isolated neutral Sr–Sn atom pair, lowest-lying state found, measured from the free-atom dissociation limit | scalar-relativistic CCSD(T) (remark: not checked against measurements) | interatomic potential energy U(r) at r = 2.6 Å -0.043 eV | interatomic potential energy U(r) at r = 2.8 Å -0.740 eV
zinc-blende SiGe, vacancy–fluorine complex (V_Ge–F_i), an ordered alloy, charge -1, spin 1, about Cs symmetry, nucleus: Si with 4 Ge at 2.40 to 2.42 Å, 2.42 Å from the atom with the most spin, mean of 2 alike, the lower in isotropic coupling's size of 2 such | r²SCAN on HSE06 geometries | net spin within the atom's Voronoi cell 0.051 electrons
gas-phase reaction RuCp(dmpd) → Ru(dmpd) + Cp, dmpd: 2,4-dimethylpentadienyl | ωB97M-V//PBE0-D3(BJ) (remark: not checked against measurements; unsure, as CCSD(T) disagrees) | bond dissociation enthalpy (BDE) at 298 K 528.5 kJ mol⁻¹ | reaction Gibbs free energy at 298 K and 1 bar 461 kJ mol⁻¹ | reaction Gibbs free energy at 500 K and 1 bar 415 kJ mol⁻¹ | reaction Gibbs free energy at 700 K and 1 bar 369 kJ mol⁻¹
Al3Sc in Pm-3m, Fe on Sc's site at the superlattice intrinsic stacking fault on (111), one half-crystal displaced by 1/3[-1-12] relative to the other | DFT (r2SCAN) | local magnetic moment on Fe in the site adjacent to the fault plane 2.63 μB | μ(Fe) far from the fault 2.70 μB
pristine p(2×2)-reconstructed Ge(100) with buckled dimers, Al atom (in CH3AlCl; bonded to C and Cl, and to 2 Ge of the surface) of reacted AlMe2Cl (split into CH3AlCl (on Ge) and CH3 (on Ge)), surface concentration Γ = 0.78 nm⁻² | HSE06 ΔSCF on r²SCAN+rVV10 geometries (remark: its lab check passed, but had no case like this; its calibration, in a metal, may not carry over; other products may be lower) | Al 2p3/2 core-electron binding energy (CEBE) from the adsorbate-free substrate's vacuum level on a scale anchored to one measured line 77.71 eV
hydroxylated α-cristobalite SiO2(101) (single silanols, 4.9 OH/nm²), O atom (in C4H11HfO3; bonded to H and Hf; accepting an H bond from O) of the adsorbed product of the step O-Hf(OEt)3* + H2O → O-Hf(OH)(OEt)2* + EtOH (earlier: Hf(OEt)4 monomer binds at O-H and loses OEt as EtOH), surface concentration Γ = 0.61 nm⁻² | r²SCAN ΔSCF on r²SCAN+rVV10 geometries (remark: not checked against measurements; the product may have lower forms) | O 1s CLS relative to O coordinated to 2 H in an isolated H2O molecule -2.28 eV | initial-state term of ΔEB(O 1s) relative to O attached to 2 H in H2O gas 0.25 eV | final-state contribution to the O 1s core-level shift relative to O bonded to 2 H in gas-phase H2O -2.53 eV
SiBr3N(CH3)2(ads) on Si-terminated TiSi2(111), C54 phase | rev-vdW-DF2 | r(C–N) within the adsorbate 1.47 Å | r(N–Si) within the adsorbate 1.73 Å | d_max(Si-Br) within the adsorbate 2.23 Å
gas-phase dissociative ionization e⁻ + RhCp(C2Me2) → Rh(C2Me2) + Cp⁺ + 2 e⁻, C2Me2: 2-butyne | ωB97M-V//ωB97X-D3(BJ) (remark: not checked against measurements) | thermodynamic energy threshold E_thr at 0 K 12.02 eV
gas-phase reaction Si(NMe2)3(StBu) → Si(NMe2)3 + StBu | a collision-limit estimate on CCSD(T)//PBE0-D3(BJ) (remark: not checked against measurements) | log10 of an upper bound on the high-pressure rate constant in s⁻¹ at 200 °C -20.5 | log10 of an upper bound on the high-pressure rate constant in s⁻¹ at 300 °C -13.2 | log10 of an upper bound on the high-pressure rate constant in s⁻¹ at 400 °C -8.1
the first intermediate in the aqueous cleavage of the Si-Si bond of SiH2(OH)-SiH2SiH3 (a cluster model of silicon) by HF2⁻, 3 further explicit waters, etchant at 1 mol/L, associative path; at this point: adduct | ωB97M-V/SMD//B3LYP-D4 | WBI of the Si–Si bond to the leaving group 0.94 | central Si atomic charge (IAO) 0.93 e | IAO charge q(Si) of the leaving atom 0.13 e | Wiberg bond index (WBI) for the new Si-F bond 0.41
tetragonal GeO2, germanium vacancy (V_Ge), charge -2, spin 1, about Ci symmetry, nucleus: O with 2 Ge at 1.77 to 1.78 Å, 2.77 Å from the atom with the most spin, mean of 2 alike | DD-PBE0 on HSE06 geometries | ¹⁷O hyperfine coupling (Axx + Ayy + Azz)/3 -3.59 MHz | uniaxial hyperfine constant b of the oxygen-17 nucleus (A∥ = a + 2b) -1.64 MHz | net spin within the atom's Voronoi cell 0.018 electrons
pristine Cu(111), reaction Ru(EtCp)2 → C14H17Ru* + H* (by C-H scission; Ru(EtCp)2 = bis(ethylcyclopentadienyl)ruthenium) at a full inhibitor layer of 1-hexyne (bound by BuCCH → C6H9* + ½ H2; 6.1 per nm²), less one molecule per cell,, 1.48 nm² periodic slab model | r²SCAN+rVV10 (remark: the inhibitors move aside, over an unknown barrier) | dTS(C–H), reacting atoms 1.82 Å | dTS(H–Cu), reacting atoms 1.65 Å | dTS(C–Cu), reacting atoms 2.23 Å